First-principles data

When the first intermediate in the aqueous cleavage of the Ge-Ge bond of Ge(OH)3-GeH3 (a cluster model of germanium) by OH⁻ with N(CH3)4⁺ (3 further explicit waters, etchant at 1 mol/L, its parts already together, associative path; at this point: adduct) is calculated with ωB97M-V/SMD//B3LYP-D4, the Ge-Ge Wiberg bond order (bond to the leaving group) is 0.88, the IAO partial charge of the central Ge is 1.34 e and the partial charge on the leaving germanium from intrinsic atomic orbital analysis is 0.19 e. We ran r²SCAN+rVV10 on the reaction O-SiCl3* + H2 → O-SiHCl2* + HCl (co-reactant's ligand exchange; following O-H* + SiCl4 → O-SiCl3* + HCl; the grafted Si is bonded to one O of the surface) on α-cristobalite SiO₂(101) at a hydroxyl coverage of 4.9 nm⁻² (one OH per silanol Si) (periodic cell with a 1.63 nm² cross section) and found that its length of the new silicon–hydrogen bond in the reaction product is 1.47 angstrom. When an O atom (bonded to 2 In and 2 Ga; to 2 In and 1 Ga without the defect; 3.02 Å from the defect) at an O vacancy (charge +2; the missing O was bonded to 1 In and 2 Ga; nearest metals Ga at 2.1 Å, Ga at 2.2 Å, In at 2.9 Å, In at 3.3 Å and Ga at 3.4 Å) in non-crystalline In-Ga oxide of metal composition In:Ga = 1:2 is calculated with LAK on r²SCAN geometries (remark: such values missed their lab check; a learned potential made the glass), the oxygen-17 quadrupolar coupling C_Q is 1.75 MHz. We ran r²SCAN with half a core hole on an O atom (neighbours Zn at 1.91 Å (which has 4 O), Zn at 1.98 Å (4 O), Zn at 1.98 Å (4 O), Zn at 2.04 Å (4 O)) in non-crystalline Ga-Zn oxide of metal composition Ga:Zn = 1:5 (quenched, defect-free, sample ID 4, 1 eV broadening applied, energy calibrant: measured ZnO peak) (remark: such values missed their lab check; a learned potential made the glass) and found that its leading-edge position of the O K-edge XAS at σ_abs = 0.25 Mb is 531.62 eV, its O K-edge XAS centroid (528–548 eV) is 539.07 eV, its O K-edge XAS peak position (1st of 3 peaks) is 534.0 eV, its photon energy of O K-edge absorption peak 2 of 3 is 539.7 eV and its hν at O K-edge XAS peak 3 of 3 is 544.4 eV. When a lithium–fluorine defect pair (Li_Ga–Fᵢ) in GaN (net magnetization 1 μB (q = 0), 0 μB (q = -1)) is calculated with HISS (remark: the same atoms are lower as another defect; such values missed their lab check), the PL FWHM (0 K, electron capture, initial charge 0) is 0.46 eV and the FWHM at 0 K of the luminescence from hole capture by a centre of charge -1 is 0.45 eV. When an O atom (bonded to 1 Ga and 2 Zn; 1.83 Å from the defect) at interstitial H (charge +1; as a hydroxyl; nearest metals Ga at 2.4 Å, Zn at 2.5 Å, Ga at 2.6 Å, Zn at 3.1 Å and Zn at 3.1 Å) in non-crystalline Ga-Zn oxide of metal composition Ga:Zn = 1:1 is calculated with HSE06 on r²SCAN geometries (remark: such values missed their lab check; a learned potential made the glass; includes a lasting rearrangement of the glass; the sign means little, as η is near 1), the oxygen-17 quadrupolar coupling C_Q is -3.95 MHz. When the reaction Si₂H₆* + Cl* → SiH₃SiH₂* + HCl* on Mo(321) precovered with 7.2 Cl per nm² (simulation cell of 1.11 nm² in the surface plane) is calculated with RPBE//rev-vdW-DF2 (remark: not checked against measurements; the layer rearranges into a higher form than its reference, and a lower one may exist; an adsorbed state may be short-lived; it may split as it lands; an adsorbate has partly split), the ΔEr (each adsorbed species calculated separately) is 0.25 eV. We ran HSE06 on a hafnium–vacancy defect pair (HfAl–VAl) in theta-Al₂O₃ (space group #12) (charge -1, spin 1/2, on the Al site with 4 O at a mean 1.77 Å and the Al site with 6 O at a mean 1.93 Å, about Cs symmetry, nucleus: Al with 4 O at 1.75 to 1.80 Å, 3.13 Å from the atom with the most spin, mean of 2 alike) (remark: the isotropic part lacks core polarization) and found that its ²⁷Al principal hyperfine constant Aii (smallest in magnitude) is 0.00 MHz, its intermediate-magnitude principal value of the ²⁷Al hyperfine tensor is -1.70 MHz and its largest-magnitude principal value of the ²⁷Al hyperfine tensor is -1.76 MHz. We ran transition-state theory with Eckart tunneling on CCSD(T)//ωB97X-D3(BJ) on the gas-phase reaction of PtCl₂(CO)₂ with H₂S giving the oxidative-addition product PtH(SH)Cl₂(CO)₂ (remark: the same calculation in ωB97M-V missed its lab check on rates; may be far slower at low pressure; its basis overbinds saddles with such heavy atoms, so the barrier is probably too low) and found that its log₁₀ of the rate coefficient in cm³ molecule⁻¹ s⁻¹ at 100 °C in the high-pressure limit is -34.9, its log₁₀ of the rate coefficient in cm³ molecule⁻¹ s⁻¹ at 200 °C in the high-pressure limit is -30.3, its log₁₀ of the rate coefficient in cm³ molecule⁻¹ s⁻¹ at 300 °C in the high-pressure limit is -27.3 and its log₁₀ of the rate coefficient in cm³ molecule⁻¹ s⁻¹ at 400 °C in the high-pressure limit is -25.2. When a zinc-for-titanium substitution (ZnTi) in anatase TiO₂ (space group #141) (charge 0, atom: O with 1 O at 1.52 Å and 2 Ti at 1.95 to 1.99 Å, 2.6 Å from the defect) is calculated with r²SCAN ΔSCF (remark: such values missed their lab check; metastable, as the same atoms form a lower defect), the O 1s core-level shift relative to the perfect crystal is 2.48 eV, the initial-state term of ΔEB(O 1s) (defective minus perfect crystal) is 2.20 eV and the screening contribution to the O 1s binding-energy shift with respect to the pristine crystal is 0.28 eV. We ran RPBE//r²SCAN+rVV10 on the reaction 1/2 S2(g) → S(surface) on niobium (110) surface, bare before adsorption, with 19.6 × 10¹⁴ S atoms/cm² adsorbed (lateral cell area of 0.92 nm²) (remark: r2SCAN+rVV10 missed its lab check; a rebuilt layer, which a real surface needn't reach) and found that its mean reaction energy between zero coverage and this coverage is -2.54 eV and its average reaction energy from 13.0 per nm² to this coverage is -2.09 eV. We ran RPBE//rev-vdW-DF2 on SiCl4 adsorbed on Si-terminated NbSi2(10-12) precovered with 6.5 Br per nm² (1.53 nm² cell) (remark: the same calculation in rev-vdW-DF2 missed its lab check on clean surfaces; the surface itself rearranges) and found that its surface binding energy of the adsorbate, Eb (negative if bound) is 0.20 eV and its E_ads − E_ads(clean surface), positive if weaker is -0.02 eV. We ran HSE06 on a Si atom (bonded to 1 H at 1.58 Å and 3 Si at 2.35 to 2.39 Å; bonded to the added H; 1.9 Å into the Si from the Si/SiO2 interface at the channel's upper face) at interstitial H (charge +1; 0.9 Å into the Si from the Si/SiO2 interface at the channel's upper face) in a stack of ZrO₂/SiO₂/Si(001) (remark: one small model of the interface) and found that its IAO partial charge on Si in the ground state is 0.12 e. When a boron–titanium defect pair (BSi–TiSi) in β-Si₃N₄ (most stable geometry for each charge state) is calculated with HSE06 (remark: the pair may not be bound; the supercell may bias an open shell's anisotropy; not checked against measurements), the thermodynamic transition level ε(-1/-2) relative to the valence band maximum at a hydrostatic volumetric strain of -1.5% is 4.157 eV, the thermodynamic transition level ε(-1/-2) relative to the valence band maximum at a hydrostatic volumetric strain of +1.5% is 4.003 eV, the defect level E(-1/-2) − Ev, (001) biaxial strain of -2% is 4.180 eV, the defect level E(-1/-2) − Ev, (001) biaxial strain of +2% is 3.951 eV, the (-1/-2) charge transition level above the VBM at -1% strain under uniaxial stress along [100], most favorable defect orientation is 4.078 eV and the (-1/-2) charge transition level above the VBM at +1% strain under uniaxial stress along [100], most favorable defect orientation is 4.049 eV. When a phosphorus–titanium defect pair (PC–TiSi) in 4H-SiC (4H polytype, charge 0, spin 1/2, on the quasi-cubic site of C and the quasi-cubic site of Si, about Cs symmetry, nucleus: P with 3 Si at 2.15 to 2.16 Å and 1 Ti at 2.36 Å, part of the defect, 2.36 Å from the atom with the most spin) is calculated with HSE06 (remark: not fully relaxed; the isotropic part lacks core polarization), the smallest-magnitude principal value of the ³¹P hyperfine tensor is -63.0 MHz, the ³¹P A-tensor principal component of second-largest magnitude is -65.0 MHz and the strongest principal phosphorus-31 hyperfine coupling is -65.9 MHz. When a near-interfacial (V_O + N) defect in the a-Al₂O₃/bixbyite In₂O₃(001) heterostructure (located in bixbyite-type In₂O₃ at a distance of 2.4 Å from interface 1) is calculated with HSE06 (remark: one site in one model; includes a wider rearrangement of the stack; not checked against measurements), the energy required to remove the N atom to a free neutral atom at fixed defect charge +2 is 1.40 eV. We ran PBE0-D3(BJ)//ωB97X-D3(BJ) on the gas-phase ligand exchange BCl(CH3)2 + Al(CH3)3 → B(CH3)3 + Al(CH3)2Cl (remark: not checked against measurements) and found that its enthalpy of the singlet transition state relative to the separated reactants at 298 K is -26.0 kJ/mol. We ran RPBE + transition-state theory with a kT/h prefactor on an N dangling bond (backed by three Ga) near the interface of SiO₂ on the polar faces of Al₀.₂₅Ga₀.₇₅N (1.0 Å into the Al0.25Ga0.75N from interface 2, the N face, (000-1), of Al0.25Ga0.75N against SiO2, total charge 0, reaction: N-H + H′2 → N-H′ + HH′) (remark: one path at one site in one model; not checked against measurements) and found that its log₁₀ of the forward reaction rate (s⁻¹) including zero-point energy at 125 °C is -32.3, its log₁₀ of the forward reaction rate (s⁻¹) including zero-point energy at 400 °C is -13.6, its log10 k_−1 (k_−1 in s⁻¹, reverse step, ZPE-corrected) at 125 °C is -32.3 and its log10 k_−1 (k_−1 in s⁻¹, reverse step, ZPE-corrected) at 400 °C is -13.6. We ran TASK on r²SCAN geometries on GaSb (space group F-43m) doped with 5.5×10²⁰ cm⁻³ Ge occupying 3.12% of the Sb sublattice (neutral dopants in a periodic supercell, lattice constants fixed at the undoped r2SCAN+rVV10 values, without SOC) (remark: the same calculation in HSE06 missed its lab check) and found that its calculated ΔEg (undoped host, same hole density, jellium background) is 0.001 eV, its upward shift of the absorption onset energy (pristine host, same hole density, uniform neutralising background) is 0.505 eV, its optical effective mass of the undoped host with the same number of holes in a jellium background is 0.307 m_e and its unscreened plasmon energy of the undoped host at matched hole density in a homogeneous neutralizing background is 1.57 eV. We ran optB88-vdW//rev-vdW-DF2 on the reaction Mo(C6H6)2* → Mo(C6H6)* + C6H6* on Si-terminated tetragonal MoSi2(112) precovered with 15.7 Si per nm² (1.65 nm² cell) (remark: the same calculation in rev-vdW-DF2 missed its lab check on clean surfaces' barriers; the search may have missed a lower arrangement of the layer; the layer is metastable; the path may rise further; only an estimate, as no saddle converged) and found that its barrier height from the adsorbed reactant to the transition state is 0.33 eV and its transition-state energy referenced to the vapor-phase reactant is -0.93 eV. We ran LAK on r²SCAN geometries on a Ga atom (with a share of the trapped electrons; neighbours O at 1.91, 1.92 and 1.94 Å; nearest metal Ga at 2.51 Å; 1.6 Å from the defect) at an O vacancy (charge 0; the missing O was bonded to 2 Ga and 1 Zn; nearest metals Ga at 1.5 Å, Ga at 1.6 Å, Zn at 3.3 Å, Ga at 3.3 Å and Ga at 3.5 Å) in non-crystalline Ga-Zn oxide of metal composition Ga:Zn = 2:1 (remark: such values missed their lab check; a learned potential made the glass) and found that its NQCC C_Q for Ga-71 is -19.6 MHz and its asymmetry parameter of the nuclear quadrupole interaction is 0.25. We ran HISS on interstitial H near the interface of Si3N4 on GaN(1-100) (0.8 Å into the amorphous Si3N4 from interface 2, bonded to 1 N at charge +1, bonded to 1 Ga + 1 Si at charge -1) (remark: one site in one model; a metastable level in HSE06; the same calculation in HSE06 missed its lab check) and found that its ε(0/-1) − E_VBM, GaN is 2.27 eV. When the reaction BH3(g) → BH2* + H* (dissociative adsorption; BH2 goes to the Ge atom and H to the Si atom) at the two atoms of one dimer (bare Si and bare Ge) on clean Si0.5Ge0.5(001)-2×1, strained to the lattice of Si (−2.0%) (2.36 nm² cell) is calculated with RPBE//r²SCAN+rVV10 (remark: not checked against measurements; one random arrangement of the alloy), the precursor-state adsorption energy before reaction (negative = bound) is -1.19 eV. We ran harmonic transition-state theory on r²SCAN+rVV10//rev-vdW-DF2 on the surface reaction Co(CO)₃(NO)(a) → Co(CO)₂(NO)(a) + CO(a) on Si-terminated CoSi₂(111) with Co preadsorbed at 5.4 atoms nm⁻² (simulation cell of 1.12 nm² in the surface plane) (remark: the same calculation in rev-vdW-DF2 missed its lab check on clean surfaces' barriers; may include the slab's own magnetism; an adsorbed state may be short-lived; it may split as it lands; no saddle was found on the path; may be too fast, as any rise to the separated fragments isn't counted) and found that its lg(k_fwd/s⁻¹) at 200 °C is 13.0, its lg(k_fwd/s⁻¹) at 300 °C is 13.1 and its lg(k_fwd/s⁻¹) at 400 °C is 13.1. When the gas-phase insertion reaction of SiHCl with MoO₂Cl₂ giving MoO₂(SiHCl₂)Cl is calculated with CCSD(T)//ωB97X-D3(BJ) (remark: the same calculation in ωB97M-V missed its lab check on transition metals' reaction enthalpies; a species has a lower, rearranged form), the ΔrH(298 K) is -164.7 kJ/mol. We ran rev-vdW-DF2 on a supported Bi_6 cluster on 1L PtSe₂ (1T polytype) (unreacted with the surface) (remark: the same calculation in r2SCAN+rVV10 missed its lab check) and found that its flat-lying to heaped or upright conversion energy is -1.68 eV. When diffusion of the O self-interstitial along the (110) twin boundary in monoclinic ZrO2 (q = 0) is calculated with HSE06 (remark: the same calculation in r2SCAN missed its lab check), the segregation energy referenced to the identical defect in bulk ZrO₂ (negative values favor segregation) is -0.40 eV. We ran r²SCAN+rVV10 on rev-vdW-DF2 geometries on an ordered monolayer of the alcohol C4H10O (R-OH → RO* + H*, R = butyl, H* on a surface anion) on uncoated hexagonal La₂O₃ (0001) (Γ = 3.74 molecules nm⁻², 2/cell) (remark: not checked against measurements; includes a rearrangement of the surface) and found that its grafting energy per molecule from the vapour onto the ungrafted surface (favourable when negative) is -1.63 eV. When N replacing O near the interface of an amorphous Al₂O₃ layer on amorphous InGaZn₄O₇ (6.4 Å into the a-InGaZn₄O₇ from interface 1) is calculated with HSE06 (remark: one site in one model; a nearby site is lower; a lower state of another sort isn't counted; includes a wider rearrangement of the stack; this method missed its lab check), the Fermi level above the amorphous InGaZn₄O₇ VBM at which charge states +5 and +3 have equal formation energy is 1.40 eV and the Fermi level above the amorphous InGaZn₄O₇ VBM at which charge states +5 and +2 have equal formation energy is 1.34 eV. We ran optB86b-vdW on r²SCAN geometries on scandium diffusion via vacancies in TiSi (space group #62) (Ti-site substitution plus Ti vacancy, b < c < a cell convention) (remark: not checked against measurements; activation energies built on it missed their lab check) and found that its migration barrier Em (∥ [010]) is 3.11 eV, its upper bound on the migration barrier for three-dimensional diffusion is 3.56 eV and its energy of the highest solute–vacancy exchange transition state above the lowest-energy solute–vacancy pair is 3.06 eV. We ran HSE06-D3(BJ)//r²SCAN+rVV10 on the reaction Sn* + F* + Htfac(g) → Sn(tfac)* + HF(g) (tfac = trifluoroacetylacetonate) at a top Sn atom (originally bonded to 5 O and 1 F) on fluorinated rutile SnO₂(110) surface with F coverage of 9.3 nm⁻² (lateral cell area of 1.29 nm²) (remark: not checked against measurements; sensitive to the slab's thickness) and found that its reaction energy of ligand uptake is 0.24 eV. When Zr on Sc's site next to interstitial H in cubic Sc2O3 (space group Ia-3) (charge 0, C1 symmetry, local vibrational mode: the 3rd highest of 3) is calculated with RPBE at r²SCAN's lattice, the harmonic frequency calculated in the 80-atom host supercell with one k-point is 836 1/cm.